Computed values

Calculations on a freestanding (110)-oriented monoclinic HfO2 (P21/c) thin film with a thickness of 8 cation layers (both in-plane lattice parameters strained by -3%, bare faces) with HSE06 on r2SCAN+rVV10 geometries (remark: not checked against measurements) yield a surface energy σ (mean of both faces, relative to the equally strained crystal) of 1.66 J m⁻², an energy relative to the unstrained bulk monoclinic (P21/c) phase of 547.6 meV per cation, an E_rel of the parent bulk at equal strain (ref. unstrained bulk m-phase, P21/c) of 87.5 meV per cation and a magnitude of the vacuum-level step across the film of 0.00 eV.
Calculations on a freestanding (-101)-oriented monoclinic ZrO2 (P21/c) thin film with a thickness of 8 cation layers (both in-plane lattice parameters strained by -1.5%, bare faces) with HSE06 on r2SCAN+rVV10 geometries (remark: not checked against measurements) yield a surface energy σ (mean of both faces, relative to the equally strained crystal) of 1.34 J m⁻², an energy relative to the unstrained bulk monoclinic (P21/c) phase of 366.5 meV per cation, an E_rel of the parent bulk at equal strain (ref. unstrained bulk m-phase, P21/c) of 7.7 meV per cation and a magnitude of the vacuum-level step across the film of 0.00 eV.
Calculations on a free-standing (110) slab of polar orthorhombic (Pca21) Hf0.5Zr0.5O2 with 8 cation layers (c as the polar axis, Hf and Zr alternating plane by plane, each face of the 37 Å² slab cell carrying 1 × (NH instead of O)) with LDA on r2SCAN+rVV10 geometries (remark: not checked against measurements) yield a surface energy σ (mean of both faces, relative to the crystal and free NH3 and H2O at 0 K) of 2.24 J m⁻², an energy measured from bulk monoclinic (P21/c) and reservoirs of free NH3 and H2O at 0 K of 688.1 meV per cation, an E(parent bulk) − E(monoclinic P21/c bulk) of 43.9 meV per cation and a formation energy per NH replacing one O of the pristine slab, using NH3 and producing H2O (negative if favorable) of 1.054 eV.
Calculations on a freestanding (11-20)-oriented α-Al2O3 (corundum structure, R-3c) film 6 cation layers thick (planes indexed using lattice constants 4.8, 4.8, 13.0 Å, after adsorption of 2 H2O on each face of the 36 Å² cell) with one-shot HSE06 on r2SCAN+rVV10 orbitals and geometries (remark: the same calculation in r2SCAN+rVV10 missed its lab check) yield a surface energy σ (mean of both faces, relative to the crystal and free H2O at 0 K) of 0.48 J m⁻² and an E_ads per H2O on the clean slab (negative if exothermic) of -1.825 eV.
Calculations on the Mo(533) surface (Im-3m) (stepped surface with (211) terraces, unreconstructed) with RPBE on rescaled PBEsol geometries (remark: not checked against measurements) yield a surface energy σ of 2.81 J m⁻². Experiment gives Mo (bcc, Im-3m) a mean surface energy of 2.2 J/m².
Calculations on the Rh1 Si1(101) surface (Pnma) (outer planes as cut: Si/Si/Si/Si at depths of 0.0/0.5/1.6/2.0 Å, axes: 5.6 × 3.1 × 6.4 Å) with rev-vdW-DF2 (remark: not checked against measurements; the surface reconstructs far from this termination) yield a surface energy σ (at mid-range chemical potentials) of 2.67 J m⁻², a surface energy σ (Si-poor limit) of 3.28 J m⁻² and a surface energy σ (Si-rich limit) of 2.06 J m⁻².
Calculations on the (221) surface of NiSi2 (Fm-3m) (outer planes as cut: Si2/Ni/Si2/Ni at depths of 0.0/0.5/0.9/1.4 Å) with optB88-vdW//rev-vdW-DF2 (remark: not checked against measurements; in this method the crystal is unstable against its neighbouring phases) yield a surface energy σ (at mid-range chemical potentials) of 1.28 J m⁻².
Calculations on the Pt1 Si1(102) surface (Pnma) (outer planes as cut: Pt/Si/Pt/Pt at depths of 0.0/0.1/0.7/1.3 Å, axes: 5.7 × 3.6 × 6.0 Å) with RPBE//rev-vdW-DF2 (remark: not checked against measurements) yield a surface energy σ (at mid-range chemical potentials) of 1.76 J m⁻².
Calculations on an unsupported w-ZnO(10-10) film (P6_3mc, 6 cation layers) (1 adsorbed NH3 per face in a 2×1 cell (34 Å²)) with PBEsol on r2SCAN+rVV10 geometries (remark: not checked against measurements) yield a surface energy σ (mean of both faces, relative to the crystal and free NH3 at 0 K) of 0.39 J m⁻², a relative energy (bulk P63mc wurtzite plus free NH3 at 0 K set to zero) of 67.3 meV per cation and an E_ads per NH3 on the clean slab (negative if exothermic) of -1.288 eV.
Calculations on a free-standing brookite TiO2 nanosheet with (100) faces and 6 cation layers (planes indexed using lattice constants 9.2, 5.4, 5.1 Å, after adsorption of 3 HF on each face of the 28 Å² cell) with r2SCAN on r2SCAN+rVV10 geometries (remark: not checked against measurements) yield a surface energy σ (mean of both faces, relative to the crystal and free HF at 0 K) of -1.16 J m⁻² and an E_ads per HF on the clean slab (negative if exothermic) of -1.343 eV.